Relaxed structures from a DFT study of these cases:
- MoCl5 adsorbed on aminated monoclinic HfO2(001), with 3.8 bridging NH2 and 3.8 bridging OH per nm²
- the reaction MoCl5 → MoCl4* + Cl* on aminated monoclinic HfO2(001), with 3.8 bridging NH2 and 3.8 bridging OH per nm²
- the reaction O-H* + MoCl5 → O-MoCl4* + HCl on aminated monoclinic HfO2(001), with 3.8 bridging NH2 and 3.8 bridging OH per nm²
- the reaction N-H* + MoCl5 → N-MoCl4* + HCl on aminated monoclinic HfO2(001), with 3.8 bridging NH2 and 3.8 bridging OH per nm²

They can include metastable forms and reference structures, such as a clean host or a free molecule. Learned potentials proposed many of the starting structures, and made any amorphous part.

A slab (Cl4H23Hf32MoN8O64, net moment 1 μB), relaxed in r2SCAN+rVV10 with the first 40 atoms held:
132
Lattice="10.179 0 0 0 10.3684 0 0 0 32.5" pbc="T T F"
H 4.284 1.05 6.001
H 9.374 1.047 6
H 4.287 6.232 6
H 9.374 6.232 6.001
H 3.098 2.048 6.49
H 8.188 2.046 6.488
H 3.101 7.232 6.486
H 8.187 7.23 6.488
N 3.767 1.36 6.815
N 8.857 1.359 6.814
N 3.769 6.544 6.813
N 8.856 6.543 6.814
O 4.429 3.962 7.258
O 9.518 3.962 7.258
O 4.428 9.146 7.258
O 9.518 9.146 7.258
H 0.518 0.019 7.366
H 5.608 0.019 7.366
H 0.519 5.203 7.366
H 5.607 5.203 7.37
O 1.145 0.739 7.639
O 6.234 0.739 7.64
O 1.146 5.924 7.638
O 6.234 5.924 7.642
Hf 2.993 4.974 8.156
Hf 8.082 4.974 8.157
Hf 2.992 10.158 8.157
Hf 8.082 10.158 8.157
Hf 5.071 2.412 8.382
Hf 10.161 2.412 8.382
Hf 5.071 7.597 8.382
Hf 10.16 7.596 8.382
O 1.775 3.385 8.637
O 6.864 3.384 8.637
O 1.775 8.568 8.637
O 6.864 8.569 8.637
O 3.574 1.24 9.471
O 8.664 1.239 9.47
O 3.574 6.424 9.47
O 8.663 6.423 9.471
O 4.039 3.894 9.772
O 9.125 3.895 9.774
O 4.036 9.079 9.779
O 9.128 9.083 9.778
O 0.781 1.692 10.335
O 5.88 1.673 10.311
O 0.781 6.878 10.327
O 5.883 6.861 10.307
Hf 2.466 2.777 10.659
Hf 7.551 2.772 10.653
Hf 2.458 7.968 10.664
Hf 7.554 7.958 10.654
Hf 4.692 0.226 11.108
Hf 9.796 0.221 11.122
Hf 4.695 5.414 11.102
Hf 9.789 5.405 11.104
O 1.324 4.301 11.362
O 6.392 4.277 11.381
O 1.325 9.492 11.38
O 6.394 9.465 11.383
O 3.127 6.522 12.046
O 8.224 6.518 12.039
O 3.125 1.335 12.058
O 8.217 1.338 12.061
O 3.628 3.843 12.332
O 8.706 3.846 12.329
O 8.708 9.027 12.332
O 3.625 9.038 12.352
O 0.33 0.862 13.043
O 5.458 0.913 12.973
O 0.347 6.047 13
O 5.456 6.104 12.963
Hf 2.062 4.946 13.265
Hf 7.137 4.957 13.261
Hf 2.071 10.141 13.307
Hf 7.137 10.14 13.259
Hf 4.28 2.384 13.729
Hf 9.364 2.413 13.724
Hf 4.28 7.581 13.73
Hf 9.4 7.578 13.707
O 0.878 3.47 14.021
O 0.908 8.645 14.017
O 5.946 3.52 14.091
O 5.947 8.716 14.08
O 2.718 1.288 14.642
O 2.71 6.461 14.606
O 7.806 6.459 14.596
O 7.766 1.272 14.657
O 3.176 3.93 14.897
O 8.257 3.943 14.895
O 8.28 9.104 14.888
O 3.193 9.138 14.964
O 5.046 6.854 15.637
O 5.015 1.739 15.69
O 10.001 1.851 15.748
O 10.07 7 15.721
Hf 1.652 2.769 15.985
Hf 6.745 2.785 15.98
Hf 1.692 7.948 15.996
Hf 6.759 7.929 15.95
Hf 8.89 0.174 16.164
Hf 3.749 5.373 16.223
Hf 8.839 5.425 16.22
Hf 3.737 0.243 16.37
O 0.507 9.655 16.61
O 5.615 4.42 16.743
O 0.515 4.478 16.68
O 5.4 9.301 16.76
H 1.122 0.02 16.934
H 1.14 5.179 16.996
O 2.173 1.205 17.119
H 6.212 5.117 17.093
O 2.358 6.418 17.132
O 7.478 6.516 17.157
O 7.468 1.199 17.259
N 2.963 3.795 17.54
N 8.07 3.821 17.509
N 2.824 9.022 17.645
N 7.988 9.223 17.623
H 5.342 9.124 17.716
H 8.801 3.177 17.793
H 3.637 3.119 17.887
H 3.398 8.313 18.086
H 8.504 8.492 18.108
H 7.584 4.045 18.371
H 2.449 4.107 18.358
H 2.25 9.403 18.391
Cl 4.903 1.143 18.695
Mo 7.233 0.151 18.919
Cl 5.966 8.841 19.902
Cl 7.576 2.106 20.16
Cl 9.081 9.826 20.164

A slab (Cl4H23Hf32MoN8O64, net moment 1 μB), relaxed in r2SCAN+rVV10 with the first 40 atoms held:
132
Lattice="10.179 0 0 0 10.3684 0 0 0 32.5" pbc="T T F"
H 4.284 1.05 6.001
H 9.374 1.047 6
H 4.287 6.232 6
H 9.374 6.232 6.001
H 3.098 2.048 6.49
H 8.188 2.046 6.488
H 3.101 7.232 6.486
H 8.187 7.23 6.488
N 3.767 1.36 6.815
N 8.857 1.359 6.814
N 3.769 6.544 6.813
N 8.856 6.543 6.814
O 4.429 3.962 7.258
O 9.518 3.962 7.258
O 4.428 9.146 7.258
O 9.518 9.146 7.258
H 0.518 0.019 7.366
H 5.608 0.019 7.366
H 0.519 5.203 7.366
H 5.607 5.203 7.37
O 1.145 0.739 7.639
O 6.234 0.739 7.64
O 1.146 5.924 7.638
O 6.234 5.924 7.642
Hf 2.993 4.974 8.156
Hf 8.082 4.974 8.157
Hf 2.992 10.158 8.157
Hf 8.082 10.158 8.157
Hf 5.071 2.412 8.382
Hf 10.161 2.412 8.382
Hf 5.071 7.597 8.382
Hf 10.16 7.596 8.382
O 1.775 3.385 8.637
O 6.864 3.384 8.637
O 1.775 8.568 8.637
O 6.864 8.569 8.637
O 3.574 1.24 9.471
O 8.664 1.239 9.47
O 3.574 6.424 9.47
O 8.663 6.423 9.471
O 4.038 3.893 9.77
O 9.127 3.895 9.771
O 4.042 9.083 9.773
O 9.125 9.082 9.785
O 0.778 1.694 10.333
O 5.876 1.687 10.324
O 0.782 6.878 10.325
O 5.875 6.873 10.318
Hf 2.466 2.774 10.655
Hf 7.556 2.772 10.655
Hf 2.461 7.967 10.654
Hf 7.547 7.966 10.662
Hf 4.706 0.222 11.111
Hf 9.79 0.224 11.122
Hf 4.696 5.407 11.098
Hf 9.787 5.408 11.101
O 1.322 4.301 11.357
O 6.404 4.286 11.364
O 1.326 9.498 11.359
O 6.422 9.496 11.375
O 3.128 6.52 12.039
O 8.221 6.524 12.042
O 3.135 1.334 12.051
O 8.21 1.337 12.076
O 3.623 3.84 12.329
O 8.71 3.839 12.324
O 3.629 9.03 12.323
O 8.714 9.039 12.366
O 0.34 0.866 13.024
O 5.446 0.883 13.016
O 0.337 6.047 12.997
O 5.444 6.066 12.967
Hf 7.15 4.956 13.248
Hf 2.047 4.938 13.261
Hf 2.069 10.135 13.276
Hf 7.153 10.145 13.299
Hf 4.275 2.392 13.724
Hf 9.365 2.396 13.733
Hf 4.279 7.57 13.692
Hf 9.402 7.585 13.72
O 0.875 3.464 14.022
O 0.927 8.622 13.981
O 6.003 8.63 13.986
O 5.953 3.512 14.063
O 2.712 1.275 14.62
O 2.714 6.448 14.592
O 7.801 6.455 14.6
O 7.774 1.273 14.698
O 3.167 3.923 14.895
O 8.266 3.955 14.89
O 3.21 9.126 14.907
O 8.294 9.126 14.997
O 5.023 6.877 15.633
O 4.962 1.823 15.737
O 10.017 1.825 15.725
O 10.094 6.972 15.693
Hf 6.749 7.902 15.901
Hf 1.658 2.755 15.996
Hf 6.732 2.824 15.964
Hf 1.71 7.922 15.954
Hf 3.744 5.365 16.216
Hf 8.851 5.429 16.223
Hf 3.732 0.24 16.285
Hf 8.873 0.243 16.315
O 5.501 9.423 16.55
O 0.497 9.588 16.548
O 0.516 4.462 16.682
O 5.62 4.466 16.747
H 1.142 5.162 16.998
H 1.076 10.271 16.975
O 2.241 1.212 17.114
H 6.215 5.157 17.107
O 2.351 6.4 17.122
O 7.327 1.309 17.249
O 7.521 6.573 17.166
N 2.976 3.794 17.549
N 8.067 3.859 17.52
H 5.752 9.618 17.465
N 2.885 9.005 17.563
H 8.791 3.209 17.819
H 3.632 3.096 17.887
H 3.527 8.322 17.949
N 7.861 9.34 17.891
H 2.465 4.107 18.368
H 7.58 4.108 18.375
H 8.263 8.532 18.365
H 2.355 9.356 18.355
Cl 9.798 0.987 18.833
Mo 7.385 0.472 19.034
Cl 4.98 0.631 18.998
Cl 7.437 2.34 20.418
Cl 7.377 9.334 20.786

A slab (Cl4H23Hf32MoN8O64, net moment 1 μB), relaxed in r2SCAN+rVV10 with the first 40 atoms held:
132
Lattice="10.179 0 0 0 10.3684 0 0 0 32.5" pbc="T T F"
H 4.284 1.05 6.001
H 9.374 1.047 6
H 4.287 6.232 6
H 9.374 6.232 6.001
H 3.098 2.048 6.49
H 8.188 2.046 6.488
H 3.101 7.232 6.486
H 8.187 7.23 6.488
N 3.767 1.36 6.815
N 8.857 1.359 6.814
N 3.769 6.544 6.813
N 8.856 6.543 6.814
O 4.429 3.962 7.258
O 9.518 3.962 7.258
O 4.428 9.146 7.258
O 9.518 9.146 7.258
H 0.518 0.019 7.366
H 5.608 0.019 7.366
H 0.519 5.203 7.366
H 5.607 5.203 7.37
O 1.145 0.739 7.639
O 6.234 0.739 7.64
O 1.146 5.924 7.638
O 6.234 5.924 7.642
Hf 2.993 4.974 8.156
Hf 8.082 4.974 8.157
Hf 2.992 10.158 8.157
Hf 8.082 10.158 8.157
Hf 5.071 2.412 8.382
Hf 10.161 2.412 8.382
Hf 5.071 7.597 8.382
Hf 10.16 7.596 8.382
O 1.775 3.385 8.637
O 6.864 3.384 8.637
O 1.775 8.568 8.637
O 6.864 8.569 8.637
O 3.574 1.24 9.471
O 8.664 1.239 9.47
O 3.574 6.424 9.47
O 8.663 6.423 9.471
O 4.043 3.9 9.772
O 9.127 3.898 9.788
O 4.037 9.075 9.769
O 9.129 9.079 9.768
O 0.783 1.694 10.323
O 5.87 1.697 10.322
O 0.777 6.875 10.336
O 5.871 6.881 10.328
Hf 2.458 2.788 10.653
Hf 7.546 2.786 10.662
Hf 2.465 7.956 10.655
Hf 7.561 7.954 10.655
Hf 4.696 0.218 11.096
Hf 9.789 0.224 11.096
Hf 4.709 5.407 11.107
Hf 9.793 5.405 11.132
O 6.412 9.476 11.349
O 1.321 4.31 11.371
O 6.439 4.338 11.358
O 1.32 9.483 11.357
O 3.12 1.334 12.038
O 8.224 1.339 12.027
O 3.141 6.518 12.046
O 8.206 6.519 12.094
O 3.622 3.848 12.319
O 3.619 9.021 12.328
O 8.717 9.014 12.319
O 8.718 3.856 12.376
O 0.334 0.862 12.999
O 5.433 0.859 12.964
O 0.339 6.046 13.037
O 5.446 6.06 13.023
Hf 7.167 10.155 13.229
Hf 2.085 4.966 13.293
Hf 7.149 4.963 13.3
Hf 2.031 10.1 13.268
Hf 4.243 2.362 13.664
Hf 9.418 2.41 13.725
Hf 4.272 7.574 13.722
Hf 9.361 7.577 13.747
O 6.012 3.395 13.89
O 0.938 3.464 14.017
O 0.881 8.609 14.019
O 5.96 8.711 14.059
O 2.674 1.25 14.591
O 7.832 1.267 14.566
O 2.753 6.453 14.612
O 7.761 6.46 14.74
O 3.247 3.928 14.922
O 3.165 9.09 14.894
O 8.277 9.153 14.878
O 8.297 3.944 15.01
O 4.956 1.683 15.598
O 10.104 1.825 15.711
O 5 7.031 15.748
Hf 6.63 2.753 15.834
O 10.016 6.969 15.759
Hf 6.724 8.07 15.922
Hf 1.726 2.764 15.98
Hf 1.694 7.862 16.002
Hf 3.705 0.169 16.215
Hf 8.835 0.31 16.208
Hf 3.933 5.32 16.333
Hf 8.874 5.383 16.32
O 5.692 4.296 16.546
O 0.513 4.443 16.629
O 0.499 9.62 16.633
O 5.607 9.689 16.741
H 1.163 5.163 16.928
H 1.115 10.31 16.977
H 6.199 0.03 17.074
O 2.337 1.218 17.133
O 7.491 1.46 17.131
O 2.305 6.31 17.082
O 7.345 6.548 17.345
N 2.958 8.941 17.549
N 8.054 9.093 17.487
N 2.964 3.787 17.59
H 8.829 8.496 17.767
H 3.625 8.258 17.896
H 3.563 3.081 18.003
N 8.098 4.265 18.121
H 7.31 3.625 18.175
H 7.569 9.322 18.348
H 2.45 4.203 18.36
H 2.434 9.251 18.36
H 8.837 3.824 18.661
Cl 4.982 5.966 18.96
Cl 9.752 6.478 18.992
Mo 7.377 6.073 19.122
Cl 7.113 7.922 20.473
Cl 7.455 4.676 20.945

A slab (Cl4H23Hf32MoN8O64, net moment 1 μB), relaxed in r2SCAN+rVV10 with the first 40 atoms held:
132
Lattice="10.179 0 0 0 10.3684 0 0 0 32.5" pbc="T T F"
H 4.284 1.05 6.001
H 9.374 1.047 6
H 4.287 6.232 6
H 9.374 6.232 6.001
H 3.098 2.048 6.49
H 8.188 2.046 6.488
H 3.101 7.232 6.486
H 8.187 7.23 6.488
N 3.767 1.36 6.815
N 8.857 1.359 6.814
N 3.769 6.544 6.813
N 8.856 6.543 6.814
O 4.429 3.962 7.258
O 9.518 3.962 7.258
O 4.428 9.146 7.258
O 9.518 9.146 7.258
H 0.518 0.019 7.366
H 5.608 0.019 7.366
H 0.519 5.203 7.366
H 5.607 5.203 7.37
O 1.145 0.739 7.639
O 6.234 0.739 7.64
O 1.146 5.924 7.638
O 6.234 5.924 7.642
Hf 2.993 4.974 8.156
Hf 8.082 4.974 8.157
Hf 2.992 10.158 8.157
Hf 8.082 10.158 8.157
Hf 5.071 2.412 8.382
Hf 10.161 2.412 8.382
Hf 5.071 7.597 8.382
Hf 10.16 7.596 8.382
O 1.775 3.385 8.637
O 6.864 3.384 8.637
O 1.775 8.568 8.637
O 6.864 8.569 8.637
O 3.574 1.24 9.471
O 8.664 1.239 9.47
O 3.574 6.424 9.47
O 8.663 6.423 9.471
O 4.047 3.897 9.773
O 9.12 3.895 9.797
O 4.039 9.077 9.769
O 9.126 9.08 9.769
O 0.783 1.697 10.321
O 5.876 1.685 10.316
O 0.776 6.877 10.331
O 5.883 6.865 10.318
Hf 2.459 2.787 10.65
Hf 7.542 2.782 10.67
Hf 2.464 7.957 10.65
Hf 7.558 7.958 10.654
Hf 4.693 0.222 11.098
Hf 9.784 0.231 11.1
Hf 4.72 5.403 11.11
Hf 9.792 5.406 11.126
O 1.319 9.491 11.348
O 1.325 4.312 11.358
O 6.428 4.302 11.402
O 6.395 9.465 11.367
O 3.124 1.339 12.038
O 8.217 1.347 12.045
O 3.151 6.516 12.034
O 8.207 6.522 12.09
O 3.627 3.847 12.322
O 3.618 9.027 12.323
O 8.707 9.031 12.311
O 8.716 3.866 12.413
O 0.33 0.871 12.998
O 5.444 0.89 12.97
O 0.353 6.054 13.004
O 5.466 6.073 13.007
Hf 7.153 10.146 13.243
Hf 2.075 4.954 13.281
Hf 7.163 4.966 13.341
Hf 2.036 10.114 13.256
Hf 4.25 2.378 13.68
Hf 4.27 7.565 13.703
Hf 9.365 7.577 13.71
Hf 9.405 2.405 13.755
O 0.938 3.439 13.996
O 5.978 3.462 14.01
O 0.88 8.64 13.999
O 5.947 8.709 14.073
O 2.702 1.248 14.589
O 7.791 1.264 14.603
O 2.746 6.449 14.581
O 7.777 6.472 14.741
O 3.245 3.921 14.918
O 3.166 9.087 14.893
O 8.27 9.137 14.877
O 8.278 3.952 15.1
O 4.964 1.706 15.648
O 10.05 6.971 15.627
O 10.094 1.777 15.703
O 4.999 6.964 15.7
Hf 6.662 2.713 15.889
Hf 6.722 7.991 15.921
Hf 1.723 2.727 15.963
Hf 1.669 7.9 15.981
Hf 3.712 0.156 16.224
Hf 8.835 0.239 16.223
Hf 3.829 5.359 16.316
Hf 8.975 5.467 16.397
O 0.56 4.41 16.548
O 0.486 9.621 16.644
O 5.596 9.639 16.731
O 5.725 4.288 16.795
H 1.181 5.117 16.906
O 2.271 6.312 17.004
H 1.112 10.317 16.971
O 2.314 1.181 17.122
H 6.175 10.304 17.149
O 7.554 1.447 17.165
O 7.209 6.348 17.317
N 2.934 8.946 17.54
N 8.012 8.981 17.497
N 2.94 3.761 17.554
H 8.758 8.351 17.81
H 3.601 8.262 17.885
H 8.269 3.034 18.026
H 3.59 3.095 17.958
N 8.313 4.051 18.147
H 2.429 4.144 18.345
H 7.503 9.201 18.348
H 2.404 9.245 18.352
Mo 6.568 5.055 18.501
Cl 9.938 6.58 18.533
H 9.031 4.276 18.834
Cl 4.537 6.29 18.819
Cl 5.655 3.125 19.493
Cl 7.302 5.806 20.523

A slab (Cl4H23Hf32MoN8O64, net moment 1 μB), relaxed in r2SCAN+rVV10 with the first 40 atoms held:
132
Lattice="10.179 0 0 0 10.3684 0 0 0 32.5" pbc="T T F"
H 9.373 1.047 6
H 4.284 1.05 6.001
H 4.287 6.232 6
H 9.374 6.232 6.001
H 3.098 2.048 6.49
H 8.188 2.046 6.488
H 3.101 7.231 6.486
H 8.187 7.23 6.488
N 3.767 1.36 6.815
N 8.857 1.359 6.814
N 3.769 6.543 6.813
N 8.856 6.543 6.815
O 4.429 3.962 7.258
O 9.518 3.962 7.258
O 4.428 9.146 7.258
O 9.518 9.146 7.258
H 0.518 0.019 7.366
H 5.608 0.019 7.366
H 0.519 5.203 7.366
H 5.607 5.203 7.37
O 1.145 0.739 7.639
O 6.234 0.739 7.64
O 1.146 5.925 7.638
O 6.234 5.923 7.642
Hf 2.993 4.974 8.156
Hf 8.082 4.974 8.157
Hf 2.992 10.159 8.157
Hf 8.082 10.158 8.157
Hf 5.071 2.413 8.383
Hf 10.161 2.412 8.382
Hf 5.071 7.597 8.383
Hf 10.16 7.596 8.383
O 1.775 3.385 8.637
O 6.864 3.384 8.637
O 1.775 8.568 8.637
O 6.864 8.569 8.637
O 3.574 1.24 9.471
O 8.664 1.239 9.47
O 3.574 6.424 9.47
O 8.663 6.423 9.471
O 4.04 3.897 9.771
O 9.128 3.898 9.773
O 4.042 9.082 9.77
O 9.127 9.08 9.777
O 0.779 1.696 10.332
O 5.872 1.692 10.327
O 0.778 6.879 10.333
O 5.872 6.877 10.328
Hf 2.467 2.775 10.656
Hf 7.553 2.779 10.655
Hf 2.463 7.963 10.651
Hf 7.551 7.963 10.663
Hf 4.704 0.221 11.11
Hf 9.792 0.22 11.106
Hf 4.699 5.405 11.105
Hf 9.784 5.408 11.113
O 1.32 4.306 11.357
O 6.412 4.305 11.366
O 1.33 9.497 11.351
O 6.42 9.489 11.372
O 3.135 1.331 12.046
O 8.219 1.332 12.044
O 3.128 6.52 12.042
O 8.209 6.524 12.069
O 3.624 3.841 12.323
O 8.708 3.839 12.325
O 3.629 9.023 12.318
O 8.718 9.026 12.347
O 0.337 0.853 13.016
O 5.442 0.867 13.012
O 0.318 6.031 13.022
O 5.432 6.057 13.007
Hf 2.052 4.941 13.261
Hf 7.145 4.958 13.271
Hf 2.051 10.118 13.269
Hf 7.174 10.16 13.274
Hf 4.284 2.391 13.714
Hf 9.39 2.402 13.706
Hf 4.266 7.578 13.697
Hf 9.376 7.582 13.741
O 0.905 3.454 14.016
O 5.99 3.467 14.02
O 0.917 8.588 13.974
O 5.992 8.65 14.017
O 2.699 1.264 14.6
O 7.828 1.3 14.614
O 2.719 6.445 14.595
O 7.767 6.459 14.682
O 3.19 3.925 14.89
O 8.303 3.957 14.892
O 3.195 9.103 14.883
O 8.278 9.168 14.944
O 4.946 1.817 15.716
O 10.034 1.86 15.744
O 4.984 6.983 15.72
O 10.05 6.969 15.729
Hf 6.716 8.012 15.902
Hf 1.702 2.742 15.991
Hf 6.749 2.749 15.968
Hf 1.686 7.915 15.981
Hf 3.733 0.203 16.223
Hf 8.9 5.343 16.223
Hf 3.755 5.376 16.214
Hf 8.872 0.296 16.308
O 0.568 9.641 16.469
O 5.605 9.634 16.649
O 5.604 4.422 16.689
O 0.548 4.463 16.652
H 6.205 5.115 17.033
H 1.167 5.182 16.973
H 1.113 10.277 16.984
H 6.217 10.345 17.008
O 2.343 1.242 17.131
O 7.296 1.209 17.09
O 2.331 6.379 17.114
O 7.355 6.401 17.19
N 2.964 8.999 17.537
N 2.978 3.823 17.553
N 8.086 3.827 17.566
N 7.987 8.915 17.583
H 3.626 3.126 17.901
H 8.745 3.122 17.888
H 3.627 8.317 17.89
H 7.401 6.565 18.169
H 2.416 9.281 18.346
H 7.55 4.069 18.394
H 2.458 4.152 18.36
Cl 9.747 0.741 18.857
Mo 8.454 9.05 19.208
Cl 0.295 7.853 19.348
Cl 7.377 7.108 20.086
Cl 6.924 10.335 20.377

A slab (Cl4H23Hf32MoN8O64, net moment 1 μB), relaxed in r2SCAN+rVV10 with the first 40 atoms held:
132
Lattice="10.179 0 0 0 10.3684 0 0 0 32.5" pbc="T T F"
H 4.284 1.05 6.001
H 9.374 1.047 6
H 4.287 6.232 6
H 9.374 6.232 6.001
H 3.098 2.048 6.49
H 8.188 2.046 6.488
H 3.101 7.232 6.486
H 8.187 7.23 6.488
N 3.767 1.36 6.815
N 8.857 1.359 6.814
N 3.769 6.544 6.813
N 8.856 6.543 6.814
O 4.429 3.962 7.258
O 9.518 3.962 7.258
O 4.428 9.146 7.258
O 9.518 9.146 7.258
H 0.518 0.019 7.366
H 5.608 0.019 7.366
H 0.519 5.203 7.366
H 5.607 5.203 7.37
O 1.145 0.739 7.639
O 6.234 0.739 7.64
O 1.146 5.924 7.638
O 6.234 5.924 7.642
Hf 2.993 4.974 8.156
Hf 8.082 4.974 8.157
Hf 2.992 10.158 8.157
Hf 8.082 10.158 8.157
Hf 5.071 2.412 8.382
Hf 10.161 2.412 8.382
Hf 5.071 7.597 8.382
Hf 10.16 7.596 8.382
O 1.775 3.385 8.637
O 6.864 3.384 8.637
O 1.775 8.568 8.637
O 6.864 8.569 8.637
O 3.574 1.24 9.471
O 8.664 1.239 9.47
O 3.574 6.424 9.47
O 8.663 6.423 9.471
O 4.039 3.892 9.768
O 9.127 3.896 9.772
O 4.041 9.082 9.775
O 9.126 9.081 9.79
O 0.779 1.69 10.334
O 5.876 1.688 10.321
O 0.783 6.877 10.323
O 5.873 6.876 10.319
Hf 2.465 2.774 10.654
Hf 7.557 2.772 10.654
Hf 2.456 7.972 10.654
Hf 7.547 7.965 10.663
Hf 4.709 0.222 11.106
Hf 9.794 0.221 11.128
Hf 4.697 5.404 11.098
Hf 9.785 5.412 11.101
O 1.316 4.3 11.358
O 6.408 4.291 11.358
O 1.321 9.492 11.374
O 6.431 9.501 11.372
O 3.141 1.332 12.041
O 3.122 6.521 12.04
O 8.221 6.526 12.037
O 8.211 1.337 12.081
O 3.618 3.842 12.322
O 8.713 3.839 12.326
O 3.622 9.035 12.328
O 8.719 9.038 12.383
O 0.34 0.865 13.031
O 5.456 0.883 13.003
O 0.336 6.054 13.001
O 5.439 6.062 12.97
Hf 7.158 4.965 13.246
Hf 2.036 4.925 13.263
Hf 2.079 10.148 13.299
Hf 7.154 10.146 13.297
Hf 4.274 2.383 13.71
Hf 9.364 2.401 13.731
Hf 4.244 7.555 13.674
Hf 9.409 7.587 13.743
O 0.881 3.443 14.018
O 0.933 8.644 14.027
O 5.986 8.623 13.956
O 5.962 3.517 14.056
O 2.737 1.278 14.6
O 2.68 6.441 14.594
O 7.822 6.441 14.59
O 7.784 1.276 14.707
O 3.171 3.913 14.888
O 8.272 3.953 14.901
O 3.25 9.118 14.94
O 8.285 9.123 15.017
O 4.957 6.883 15.621
O 4.992 1.815 15.69
O 10.035 1.791 15.734
O 10.096 6.99 15.728
Hf 6.721 2.836 15.934
Hf 6.621 7.954 15.877
Hf 1.702 2.689 15.983
Hf 1.726 7.946 15.989
Hf 3.705 5.359 16.213
Hf 8.825 5.465 16.228
Hf 8.911 0.219 16.291
Hf 3.928 0.144 16.354
O 0.553 9.63 16.614
O 0.483 4.424 16.655
O 5.599 4.481 16.722
O 5.71 9.473 16.703
H 1.201 10.356 16.911
H 1.103 5.12 16.98
O 2.296 1.129 17.069
H 6.187 5.181 17.075
O 2.33 6.397 17.136
O 7.308 1.24 17.239
O 7.485 6.628 17.156
N 2.949 3.768 17.536
N 8.017 3.854 17.525
N 2.976 8.971 17.613
H 8.77 3.239 17.825
H 3.632 3.099 17.879
H 3.592 8.278 18.022
H 7.81 8.307 18.128
N 8.271 9.22 18.056
H 2.425 4.073 18.349
H 7.515 4.098 18.374
H 2.454 9.372 18.385
H 9.166 9.087 18.521
Cl 4.867 1.191 18.772
Mo 7.137 0.386 18.925
Cl 9.55 1.097 18.927
Cl 6.148 8.921 19.942
Cl 7.22 1.618 20.827
